Simulation summary

formula  space group  functional  bare plasma frequency ω_pl [eV]  rms band velocity at the Fermi level [×10⁵ m/s]  ρλ [×10⁻¹⁶ Ω m²]  ω_p,min [eV]  largest principal plasma frequency [eV]  ρ × λ (best axis) [×10⁻¹⁶ Ω m²]
NbSe4  P4/mcc  r2SCAN  2.87  5.50  33.6  2.26  3.80  17.6